Calculated properties

## β-Ga2O3 (C2/m), interstitial O next to interstitial O, charge +2, on the O site with 3 Ga at 1.84 to 1.94 Å, atom: Ga with 4 O at 1.79 to 2.08 Å, 2.6 Å from the defect
PBEsol ΔSCF on r²SCAN geometries results
remark: such values missed their lab check, which had only other elements
Ga 2p BE shift referenced to the same crystallographic site in the pristine host: 1.30 eV
Ga 2p core-level shift with respect to the site-averaged pristine bulk value: 1.37 eV

## non-crystalline In–Ga–Zn oxide with [In]:[Ga]:[Zn] = 2:1:2, O atom (neighbours Zn at 1.94 Å (which has 4 O), Ga at 1.96 Å (5 O), Zn at 2.03 Å (6 O), Zn at 2.07 Å (5 O)), no defects, quench #3, broadening = 1 eV, energy calibrated to expt. ZnO peak
r²SCAN with half a core hole results
remark: not checked against measurements; a learned potential made the glass
X-ray absorption cross-section σ at O K-edge peak 1 of 2: 1.20 Mb
O K-edge XAS peak cross-section (peak 2 of 2): 0.96 Mb

## hydrogen–osmium neutral-atom pair in isolation, in the lowest electronic state located
scalar-relativistic r²SCAN results
energy of the HOMO with the atoms 0.07 Å apart: -4.92 eV
energy of the HOMO with the atoms 0.1 Å apart: -4.94 eV
energy of the HOMO with the atoms 0.125 Å apart: -4.91 eV
energy of the HOMO with the atoms 0.15 Å apart: -5.28 eV
energy of the HOMO with the atoms 0.2 Å apart: -5.27 eV
energy of the HOMO with the atoms 0.25 Å apart: -5.29 eV

## zinc blende boron nitride, Znᵢ defect
DD-RSH-CAM results
remark: a lower state may be missing; the guest may have taken a host atom's site; a further charge may be stable; this method missed its lab check
q_min (lowest stable charge state): -2 e

## single platinum atom on the (111) face of silver
PBEsol results
remark: the same calculation in r2SCAN+rVV10 missed its lab check on barriers
lowest-barrier direction's hop activation energy: 0.059 eV

## monoclinic HfO2 (P21/c), W on Hf's site, net spin 2 μB at charge -2 and 1 μB at charge -3, in a metastable form at charge -3
HISS results
remark: one charge is never the lowest (negative U); the same atoms are lower as another defect; such values missed their lab check
E_opt (vertical), electron photoionization to the conduction band from charge -3: 1.19 eV

## silicon atom adsorbed on the (100) surface of palladium, Si coverage 1.6 atoms/nm², lowest-energy site
rev-vdW-DF2 results
ν_min(Si) (lowest of 3 modes, fixed host): 206 cm⁻¹
ν_mid(Si) (middle of 3 modes, fixed host): 361 cm⁻¹
Si vibrational frequency (highest of three modes, frozen lattice): 361 cm⁻¹

## the reaction Pt(MeCp)* + H* → Pt* + MeCpH* on Si-terminated PtSi(011) (axes b < a < c), MeCpH: 1-methylcyclopentadiene
r²SCAN+rVV10//rev-vdW-DF2 results
remark: the same calculation in rev-vdW-DF2 missed its lab check; the saddle is only one stage's, and another may be higher; DFT didn't follow the whole path; the saddle is mainly another motion than the bond's breaking
reaction barrier referenced to the separately adsorbed reactants: 1.97 eV

## Cu native-oxide surrogate, Cu₂O(100) with 5.6 bridging OH per square nanometer, HfCl4 adsorbed on a full inhibitor layer of (dimethylamino)trimethylsilane (bound by SiMe3(NMe2) + H* → SiC3H9* + C2H7N; 2.8 per nm²), less one molecule per cell,, 1.43 nm² of surface per supercell
transition-state theory on optB88-vdW//r²SCAN+rVV10 results
remark: not checked against measurements; with estimated vibrations
Ea(molecular desorption, 250 °C) in the Arrhenius rate law: 1.59 eV
log10 of the rate coefficient for molecular desorption in s⁻¹ at 150 °C: -0.9
log10 of the rate coefficient for molecular desorption in s⁻¹ at 250 °C: 2.7
log10 of the rate coefficient for molecular desorption in s⁻¹ at 350 °C: 5.1

## added hydrogen atom in amorphous W₂N, one cell, deepest site, neighbors: W (1.85 Å), W (1.88 Å), W (1.94 Å), ZPE excluded
RPBE on rescaled r²SCAN geometries results
remark: not checked against measurements; the glass itself settled at a site, which makes this unsure; a learned potential made the glass
solution energy per atom at the most stable site relative to H₂ gas: -0.01 eV

## GaN(101̄0) clean surface, reaction GaH(g) → GaH* (adsorption of a growth species), slab model with a 1.32 nm² lateral cell
HSE06-D3(BJ)//r²SCAN+rVV10 results
remark: not checked against measurements
ΔE_ads (negative when energetically favorable): -2.62 eV

## IGZO (#10), Re_Ga defect, ordered cation arrangement, net magnetization 2 μB (q = +2), 3 μB (q = +1)
HISS results
mass-weighted displacement ΔQ between charge states +2 and +1: 3.62 amu^½ Å
maximum atomic displacement between charge states +2 and +1: 0.21 Å